Computed values

When a (100) film of BaCdBiF (about 9 Å thick (on the ordered crystal's own axes)) is calculated with HLE16, the electron affinity is 2.64 eV.
We ran r2SCAN on Cl substituting for O in La5Sn3O (Fmmm) (1 in 4) and found that its average DOS within approximately ±0.4 eV of the Fermi level is 0.826 states/eV per atom.
We ran PBEsol on tetragonal WCo5Al4 (P4/mmm) and found that its C33 is 323.2 GPa, its C44 is 165.9 GPa, its ν (Hill average) is 0.247, its longitudinal acoustic velocity (polycrystalline average) is 6.800 km/s, its polycrystalline transverse sound velocity is 3.940 km/s and its Debye characteristic temperature from elastic data is 576.9 K.
We ran optB88-vdW on B2 VRu (Pm-3m) and found that its average DOS within approximately ±0.4 eV of the Fermi level is 1.719 states/eV per atom.